DFT results

Task: estimate the DFT-r2SCAN result for a neutral Ba vacancy in Ba2Pt6SnGe in C2/m (30-atom cell).
Answer: mean outward NN displacement Δr around the defect -0.009 angstrom and max. displacement of host atoms 0.150 angstrom

Task: estimate the DFT-PBEsol result for a CrAsTe(100) slab in Pca2_1, #29 (12.6 Å thick film).
Answer: ionization energy 4.8 eV

Q: What does DFT-HSE06 give for the point defect O_S (site 1 of 3) in Ti3InS6 in P-3m1, #164 (sublattice concentration 1/24) (remark: doubtful: it includes the strain energy of another functional's geometry)?
A: The energy of substitution is -1.9 eV.

Q: What does DFT-HSE06 give for InAl6N7 in Imm2?
A: The calculated largest E_g near the Fermi energy is 3.636 eV and the calculated ε(lowest unoccupied) − ε(highest occupied) is 3.636 eV.

Task: estimate the DFT-HSE06 result for the point defect V_P× (site 1 of 3) in Al6P3AsSb2 in Pm, #6 (24 atoms per supercell).
Answer: calculated ε(lowest unoccupied) − ε(highest occupied) 0.000 eV

Task: estimate the PET-OMat-S (machine-learned potential) result for BaCu2Si in Pmmn, #59.
Answer: formation enthalpy -0.2 eV/atom

Q: What does DFT-HSE06 give for a FeCo3Pd3(100) slab in Imm2, #44 (5.3 Å thick film)?
A: The D(E) averaged from about 0.2 eV below to about 0.2 eV above E_F is 0.267 states/eV per atom, the spin polarization ratio near the Fermi energy is -10.53 % and the largest on-site spin moment is 3.437 μB.

Q: What does DFT (LDA) give for the point defect Sb_S in GaSF in Pnnm, #58 (sublattice concentration 1/8)?
A: The total magnetic moment per cell is 1 μB and the largest on-site spin moment is 0.283 μB.

Q: What does HISS give for MgCu2 in P6_3/mmc, #194?
A: The D(E) averaged from about 0.4 eV below to about 0.4 eV above E_F is 0.272 states/eV per atom.

Task: estimate the DFT-HSE06 result for the (100) surface of RhNi in I41/amd (7.2 Å film) (remark: doubtful: a missing or small moment may come from starting with too little spin, or none).
Answer: D(E) averaged from about 0.2 eV below to about 0.2 eV above E_F 0.872 states/eV per atom

Q: What does DFT-PBEsol give for A15 Mo3Ge in Pm-3n?
A: The lattice parameter along the a axis is 4.904 angstrom.
Experimentally, it has a = 4.93 Å (cubic).

Q: What does DFT-PBEsol give for MnReAl in I4mm (remark: doubtful: it relaxed to a cell whose proportions differ from the given one's by over 8%)?
A: The D(E) averaged from about 0.4 eV below to about 0.4 eV above E_F is 0.575 states/eV per atom and the alloy formation enthalpy from the I4/mmm parent compounds Mn2Al and Re2Al is 2.14 meV atom⁻¹.

Task: estimate the SevenNet-0 (machine-learned potential) result for La5Au in P4/mmm, #123.
Answer: formation enthalpy -0.3 eV/atom

Task: estimate the DFT-r2SCAN result for a MnCo(100) slab in Pmma, #51 (9.7 Å thick film).
Answer: D(E) averaged from about 0.2 eV below to about 0.2 eV above E_F 1.203 states/eV per atom

Q: What does DFT (LDA) give for Re substituting for Bi in Bi2Ge3O9 in P63/m (1 in 4) (remark: doubtful: it includes the strain energy of another functional's geometry)?
A: The energy of substitution is 3.6 eV.

Task: estimate the r²SCAN+rVV10 result for a neutral P-on-Ga antisite (site 5 of 6) in Ga6AlP6As in R3m (42-atom cell, from the pure elements).
Answer: defect formation enthalpy ΔH_f 3.2 eV